Formula	Symmetry	Functional	Remark	Result
TiTaSi2	Immm	HSE12+SOC	-	N(E) within ~0.2 eV of E<sub>F</sub> 0.297 states/eV per atom; avg. Fermi velocity v<sub>F</sub> 7.414 10⁵ m/s
Ti3Mo3PtAl	R3	DFT-PBEsol	without LO-TO splitting	maximum zone-center phonon frequency (no LO-TO splitting) 335 1/cm